DFT results

Within r²SCAN on HSE06 geometries, Taᵢ in monoclinic hafnium oxide in P2₁/c, #14 (charge +2, spin 1/2, about C1 symmetry, nucleus: O with 3 Hf at 2.11 to 2.32 Å and 1 Ta at 2.19 Å, 2.19 Å from the atom with the most spin) (remark: in a test radical the isotropic part was over 25% off the all-electron value) is found to have a ¹⁷O A_iso of -4.86 MHz and a ¹⁷O anisotropic HFCC A_aniso (A∥ = A_iso + 2A_aniso) of -3.01 MHz.
As on Si's site next to interstitial F in α-quartz SiO2 in P3221 (charge +1, spin 1/2, about C1 symmetry, nucleus: O with 1 As at 1.68 Å and 1 Si at 1.68 Å, 2.38 Å from the atom with the most spin) was studied in DFT-HSE06, where its ¹⁷O A_iso equals -1.69 MHz, its ¹⁷O anisotropic HFCC A_aniso (A∥ = A_iso + 2A_aniso) equals -7.59 MHz, its eQV_zz/h at the ¹⁷O nucleus equals -9.42 MHz, its η equals 0.34, its atomic spin population (Voronoi partitioning) equals 0.037 electrons and its PAW-sphere s spin population of the atom equals 0.001 electrons.
Interstitial O in alpha-Al2O3 in R-3c (charge +2, spin 1, about C1 symmetry, nucleus: O with 4 Al at 1.83 to 2.04 Å, 4.7 Å from the atom with the most spin) was studied in DFT-HSE06 (remark: a lower, rearranged state exists; the ground state is unsure), where its ¹⁷O A_iso equals -2.74 MHz, its ¹⁷O anisotropic HFCC A_aniso (A∥ = A_iso + 2A_aniso) equals -3.91 MHz, its eQV_zz/h at the ¹⁷O nucleus equals 2.26 MHz, its η equals 0.64, its atomic spin population (Voronoi partitioning) equals 0.042 electrons and its PAW-sphere s spin population of the atom equals 0.001 electrons.
A N_O-Hᵢ pair in monoclinic zirconia in P2₁/c, #14 (charge +1, spin 1/2, on the O site with 3 Zr at a mean 2.09 Å, about C1 symmetry, nucleus: O with 3 Zr at 2.07 to 2.15 Å, 2.67 Å from the atom with the most spin) was studied in PBEsol on HSE06 geometries (remark: this charge is never the stable one), where its ¹⁷O A_iso equals -2.37 MHz, its ¹⁷O anisotropic HFCC A_aniso (A∥ = A_iso + 2A_aniso) equals -4.20 MHz, its eQV_zz/h at the ¹⁷O nucleus equals 0.63 MHz and its atomic spin population (Voronoi partitioning) equals 0.025 electrons.
Within DFT-HSE06, a Sn_Ga-v_Ga pair in InGaZnO₄ (IGZO) in P2/m, #10 (Ga and Zn ordered in rows, charge -1, spin 1/2, about C1 symmetry, nucleus: O with 2 Ga at 1.88 to 2.21 Å and 2 Zn at 1.98 to 1.99 Å, 2.55 Å from the atom with the most spin) (remark: this charge is never the stable one) is found to have a ¹⁷O A_iso of -24.3 MHz, a ¹⁷O anisotropic HFCC A_aniso (A∥ = A_iso + 2A_aniso) of -14.1 MHz, an atomic spin population (Voronoi partitioning) of 0.079 electrons, a PAW-sphere s spin population of the atom of 0.004 electrons and a l = 1 component of the spin population in the atom's PAW sphere of 0.072 electrons.